a-SiO₂ functionalized with OH at 4.1 groups/nm², Si atom (in C5H13O2Si; bonded to 2 O and C, and to O of the surface) of the adsorbed product of the step O-H* + Si(nPr)(OMe)3 → O-Si(nPr)(OMe)2* + MeOH, adsorbed at an areal density of 0.69/nm²; r²SCAN ΔSCF on r²SCAN+rVV10 geometries (remark: not checked against measurements; one small patch, and a learned potential made the glass; the surface is metastable, as it has a lower form; the product may have lower forms); core-level Si 2p3/2 binding-energy shift (relative to Si bonded to 3 O and C in gaseous Si(nPr)(OMe)3) 0.97 eV; initial-state part of the Si 2p3/2 shift (relative to Si bonded to 3 O and C in gaseous Si(nPr)(OMe)3) 1.56 eV; final-state (screening) part of the Si 2p3/2 shift (relative to Si bonded to 3 O and C in gaseous Si(nPr)(OMe)3) -0.59 eV
Si(100)-(2×1) with the dangling bond of every dimer atom saturated by one Cl, Si atom (in SiH3; bonded to 3 H, and to Cl of the surface) of reacted Si2H6 (split into ClH3Si (with Cl from the slab, with no bond to the surface) and SiH3 (on Si)), adsorbed at an areal density of 0.85/nm²; PBEsol ΔSCF on r²SCAN+rVV10 geometries (remark: not checked against measurements; other products may be lower); core-level Si 2p3/2 binding-energy shift (relative to Si bonded to 3 H and Si in gaseous Si2H6) 0.05 eV